1. MgV2O5 (Cmcm), at 12 GPa: LDA+U net moment 0.25 μB per atom
2. TlI-type tin monosulfide, +0.8% uniaxial strain along [010]: SCAN onset of strong absorption (10 per μm) 1.453 eV, reflectance at 589 nm 49.80 %, refractive index at 589 nm 5.171, extinction coefficient at 589 nm 1.766, refractive index at 193 nm 1.258, extinction coefficient at 193 nm 2.116 [lab value: unstrained SnS (orthorhombic): refractive index = 3.6 (single crystal, infrared, extrapolated to zero wavelength, excluding lattice and free-carrier parts, infrared reflection)]
3. V6CrGe (P-3): GGA-PBEsol density of states within about 0.4 eV of the Fermi level 1.058 states/eV per atom, energy relative to the Pm-3 order -5.930 meV/atom
4. 2H-CuAlO2 (P63/mmc), +2.4% uniaxial strain along [11-20]: HSE calculated smallest direct gap 3.979 eV, energy relative to the unstrained cell 4.655 meV/atom, uniaxial stress, positive in tension 6.236 GPa
5. tetragonal Cr8Co (I4/mmm, tetragonal), +1.2% uniaxial strain along [100]: GGA-PBEsol volume 11.2 Å³ per atom
6. rhombohedral Ti2GaC (R3m, rhombohedral), +2% uniaxial strain along [1-100]: r²SCAN mean transverse strain -0.356 %
7. tetragonal Mg2SnSiN4 (I-42m, tetragonal), at 3 GPa: HSE calculated smallest direct gap 3.392 eV, hole mass (harmonic mean over directions) 1.313 m_e
8. monoclinic Sr2MgIn3 (Cm, monoclinic): r²SCAN+rVV10 energy of formation -0.52 eV per atom
9. tetragonal SrPd2Pb2 (P4/nmm, tetragonal): GGA-PBEsol lowest optical phonon at the zone centre (negative if imaginary) -34.76 cm⁻¹
10. rhombohedral Cr2TaNbC4 (R-3m, rhombohedral), R-3m order with 40% unlike pairs: r²SCAN lattice constant a 3.116 Å, lattice constant c 29.08 Å, density 8.675 g/cm³, mean distance to the nearest neighbour 2.150 Å
11. rhombohedral Ge4Sb2S7 (R-3m, rhombohedral), -2% uniaxial strain along [1-100]: r²SCAN+rVV10 energy relative to the unstrained cell 2.710 meV/atom, uniaxial stress, positive in tension -1.972 GPa
12. rhombohedral Al6N5P (R3, rhombohedral): WC mean electron mass 0.27 electron masses